First-principles data

Formula & Space group & Case & Theory & Remark & Result & observed \\
\hline
sodium cobalt oxide Na$_{4}$Co$_{7}$O$_{16}$ & P2$_{1}$, No. 4 & - & HSE06 & - & formation energy -1.09 eV per atom & - \\
TiV$_{2}$Si$_{2}$C$_{5}$ & P3m1, No. 156 & +0.5% (0001) biaxial strain & r2SCAN & - & energy relative to the unstrained cell 0.674 meV/atom; mean in-plane stress, positive in tension 2.051 GPa & - \\
CuNiO2 & I4122 & +1% biaxial strain in the (100) plane & r2SCAN & - & lattice constant c 10.17 Å; density 6.266 g/cm³; mean distance to the nearest neighbour 1.890 Å; shortest distance from O to its first shell of neighbours 1.875 Å; longest distance from O to its first shell of neighbours 1.935 Å; strain normal to the (100) plane -1.603 % & - \\
Ti-Fe-Pd compound Ti$_{2}$FePd$_{9}$ & P4/mmm, No. 123 & - & HSE06 & - & density of states within about 0.4 eV of the Fermi level 0.220 states/eV per atom; spin polarisation near the Fermi level 1.18 %; largest spin moment on one atom 3.944 μB & - \\
BaRhWO6 & P312 & - & MACE-MPA-0 (machine-learned potential) & - & volume 15.9 Å³ per atom & - \\
La$_{6}$GeSb$_{2}$ & Amm2, No. 38 & - & r2SCAN+D3(BJ) & - & density of states within about 0.2 eV of the Fermi level 1.028 states/eV per atom & - \\
Al$_{2}$Ga$_{2}$BAs$_{5}$ & P1, No. 1 & P1-type order, 63% pairs of dissimilar atoms & TASK & - & calculated band gap 1.41 eV & - \\
Li-Ti-Co-Sn compound LiTiCoSn & F$\bar{4}$3m, No. 216 & - & optPBE-vdW & - & electron effective mass 4.35 electron masses & - \\
silver chromium oxide Ag$_{2}$CrO$_{2}$ & P$\bar{3}$m1, No. 164 & parallel spins & LDA & - & volume 12.3 Å³ per atom & - \\
titanium selenide Ti$_{3}$Se$_{4}$ & C2/m, No. 12 & external pressure of 6 GPa & r2SCAN & - & density of states within about 0.2 eV of the Fermi level 0.575 states/eV per atom; spin polarisation near the Fermi level 9.22 %; largest spin moment on one atom 0.330 μB & - \\
ordered Cs$_{0.5}$K$_{0.5}$NaTe & I$\bar{4}$m2, No. 119 & - & optB88-vdW & doubtful: it includes the strain energy of another functional's geometry & formation energy -1.19 eV per atom & - \\
Mg-Sc-Fe compound MgSc$_{2}$Fe & P4/mmm, No. 123 & - & HSE06 & without LO-TO splitting & highest zone-center phonon 295 cm⁻¹ & - \\
TiCu2Ga & Fm-3m & - & r2SCAN & - & bulk modulus 150 GPa & - \\
In2O3 & Cmc21 & - & WC & - & calculated smallest direct gap 1.169 eV & In2O3 (Ia-3): band gap = 2.6 eV \\
AgCu2PSe4 & I-42m & - & r2SCAN & - & hole mass (harmonic mean over directions) 0.209 m_e & - \\
molybdenum chromium aluminum carbide MoCr$_{3}$Al$_{2}$C$_{2}$ & P3m1, No. 156 & -0.5% (10$\bar{1}$0) biaxial strain & OFR2 & - & density of states within about 0.2 eV of the Fermi level 0.720 states/eV per atom & - \\
As$_{2}$Ge$_{3}$S$_{3}$Te$_{3}$ & R3m, No. 160 & in the Sc$_{2}$Ge$_{3}$S$_{3}$Te$_{3}$ lattice & r2SCAN+rVV10 & - & mean distance to the nearest neighbour 2.651 Å; mean distance from the As site to its first shell of neighbours 2.777 Å & - \\
HfRh4Cu2Si & P4/mmm & - & HSEsol+SOC & - & calculated band gap 0.00 eV & - \\
silver lithium titanium sulfide Ag$_{2}$Li$_{2}$TiS$_{4}$ & Cm, No. 8 & - & LDA & doubtful: it includes the strain energy of another functional's geometry & formation energy -0.98 eV per atom & - \\
Ba-Au compound BaAu$_{2}$ & Imma, No. 74 & in the BaHg$_{2}$ lattice & PET-OMat-S (machine-learned potential) & - & shear modulus (Hill average) 9.04 GPa; Young's modulus (Hill average) 23.46 GPa; Poisson's ratio (Hill average) 0.298; longitudinal speed of sound in a polycrystal 1.885 km/s; transverse speed of sound in a polycrystal 1.011 km/s; elastic Debye temperature 104.5 K & - \\
AlIn$_{5}$P$_{5}$Sb & P3m1, No. 156 & - & vdW-DF2 & - & volume 29.0 Å³ per atom & - \\
Ru-Cu-Al compound Ru$_{2}$CuAl$_{6}$ & C2/m, No. 12 & external pressure of 2.5 GPa & PBEsol & - & density of states within about 0.2 eV of the Fermi level 0.207 states/eV per atom & - \\
iron thallium telluride Fe$_{2}$TlTe$_{3}$ & Cmcm, No. 63 & parallel spins & PBEsol & - & volume 25.2 Å³ per atom & - \\
calcium vanadium oxide CaV$_{4}$O$_{10}$ & Pmm2, No. 25 & magnetic ordering: ferromagnetic & HLE17 & - & calculated band gap 0.00 eV & - \\
KSbBr4 & C2/m & - & rev-vdW-DF2 & - & volume 34.8 Å³ per atom & - \\
Au3BiSe4 & I-42m & - & PET-OMat-S (machine-learned potential) & - & volume 28.7 Å³ per atom & - \\
W2V2SSe7 & P3m1 & - & HSE06+D3(BJ) & - & magnetic moment 0.17 μB per atom & - \\
ordered Ba$_{0.5}$Sr$_{0.5}$SeO$_{4}$ & P$\bar{3}$m1, No. 164 & in the BaSrS$_{2}$O$_{8}$ lattice & HSE06 & - & calculated smallest direct gap 6.174 eV & - \\
Sc$_{2}$PSe & Pmmn, No. 59 & +1.5% equibiaxial strain in (001), other strain components zero & HSE12 & - & density of states within about 0.2 eV of the Fermi level 0.248 states/eV per atom; energy relative to the unstrained cell 6.475 meV/atom; mean in-plane stress, positive in tension 3.420 GPa & - \\
Zn-Cu compound ZnCu$_{7}$ & Fm$\bar{3}$m, No. 225 & - & AM05 & - & density of states within about 0.2 eV of the Fermi level 0.293 states/eV per atom & - \\
lanthanum ruthenium gallium silicide La$_{2}$Ru$_{2}$GaSi & P4mm, No. 99 & - & PBEsol & - & volume 21.4 Å³ per atom & - \\
1T-TaS$_{2}$ & - & under uniaxial strain of -0.75% in the [11$\bar{2}$0] direction & PBEsol & - & density of states within about 0.2 eV of the Fermi level 0.510 states/eV per atom; mean Fermi velocity 5.204 10⁵ m/s & - \\